r²SCAN on r²SCAN+rVV10 geometries run on freestanding ZnO thin film with (10-10) orientation and 6 cation layers derived from the wurtzite structure (P63mc), 2×1 cell with bare faces: 1 Ca substituted for Zn, 34 Å² cell, dopant layer = 2nd cation layer from the surface (remark: not checked against measurements) finished: solution energy (taking up rock-salt CaO and giving off wurtzite ZnO) = 0.556 eV per Ca, change in E_vac(dopant side) − E_vac(far side) due to doping = 0.22 eV